DFT results

Compound & Symmetry & System & Functional & Remark & Result \\
\hline
HfV8Mo3 & P3m1 & neutral Mo vacancy (Vac_Mo) (next to 4 Mo and 12 V), 36-atom cell, from the pure elements & MACE-MPA-0 (machine-learned potential) & - & defect formation enthalpy ΔHf 4.24 eV \\
delafossite PtCoO2 & - & Sn at the Co position (SnCo), 1 in 7 & BLYP & doubtful: it includes the strain energy of another functional's geometry & substitution energy 1.44 eV \\
Ti2S3 (titanium(III) sulfide) & P-31c & - & r2SCAN & - & lattice parameter a 5.949 Å; unit-cell edge length c 11.54 Å \\
K2MgH4 & I4/mmm & (001) surface, 13.4 Å film & BEEF-vdW & - & conduction band minimum below the vacuum level 1.48 eV \\
Pd5PtAl2 & I4/mmm & - & WC & doubtful: it includes the strain energy of another functional's geometry & formation energy referenced to the Pm-3m phases of Pt3Al and Pd3Al -3.566 meV per atom \\
SrMnNiAs2 & I-4m2 & (100) surface, 4.0 Å film & LDA & - & calculated Eg 0.00 eV \\
CsCl-type PdAl & - & - & LDA & - & density of states within about 0.4 eV of the Fermi energy 0.323 states/eV per atom \\
Sc3BiSbTe & C2 & - & PBEsol & - & density of states within about 0.4 eV of the Fermi energy 0.455 states/eV per atom; formation energy referenced to the C2/c phases of Sc3Sb2Te and Sc3Bi2Te 0.119 meV per atom \\
Sr3AlO4F & I4/mcm & La at the Sr position (LaSr) (10-fold site), 1 in 12 & HSE06 & - & calculated largest energy gap near the Fermi level 5.655 eV; calculated gap between the highest occupied and lowest unoccupied levels 0.000 eV \\
WMo3S4Se4 & P-6m2 & neutral Se antisite on the S site (SeS) (site 2 of 2), 36-atom cell, from the pure elements & PET-MAD-S 1.6+D3(BJ) (machine-learned potential) & - & defect formation enthalpy ΔHf 0.43 eV \\
CaPd2Au4 & I4/mmm & (101) surface, 8.4 Å film & r2SCAN & - & mean distance to the closest neighbouring atom 2.773 Å; height difference between the highest and lowest nuclei in the film 6.754 Å; shortest interatomic distance d_min 2.714 Å \\
cubic dizirconium carbide & Fd-3m & (001) surface, 7.0 Å film & r2SCAN & - & work function φ 3.53 eV \\